Simulation summary

Within HSE06, the tetragonal CuSr$_2$O$_2$ClBr (100) surface in I4mm (9.8 Å slab) is found to have a work function of 4.47 eV.
The (101) surface of FePt2 in I4/mmm (13.2 Å film) was studied in r²SCAN, where its work function equals 4.86 eV.
Within LDA, the (101) surface of VMo4Si3 in I4/mcm (10.7 Å film) is found to have a work function of 4.35 eV.
Within GGA-PBEsol, a film, in (11$\bar{2}$0) orientation, of Pt-Ni compound Pt$_7$Ni$_2$ (≈7-Å-thick layer, film plane {211} in the underlying cubic frame, outermost Pt exchanged for Au) is found to have a work function of 5.36 eV.
Within r²SCAN+D3(BJ), the rhombohedral Ru-Rh compound Ru$_5$Rh (10$\bar{1}$0) surface in R32 (5.4 Å slab) is found to have a work function of 4.54 eV.
The (110) surface of Nb3Ru in Cmcm (10.4 Å film) was studied in HSE06, where its work function equals 3.55 eV.
A Nb atom occupying a W lattice site (6-fold site) in a sheet of WSTe (site fraction 1/12) was studied in r²SCAN+D3(BJ) (remark: doubtful), where its work function equals 5.14 eV.
Within GGA-PBEsol, the (110) surface of HfMnIr2 in Fm-3m (6.7 Å film) is found to have a work function of 4.60 eV.
Within vdW-DF2, the monoclinic Ru-Ir-Co compound Ru$_2$Ir$_3$Co$_2$ (100) surface in C2/m (4.3 Å slab) is found to have a work function of 4.71 eV.
Within HSE06, a film, in (100) orientation, of Fe-Pt-Ni compound FePt$_2$Ni (approximately 9 Å thick) is found to have a work function of 4.63 eV.
Within r²SCAN+rVV10, the orthorhombic platinum silicide Pt$_3$Si (100) surface in Pnma (8.3 Å slab) is found to have a work function of 5.09 eV.
Within r²SCAN, the (11-20) surface of Hf4AlC2Se in P-6m2 (8.3 Å film) is found to have a work function of 3.41 eV.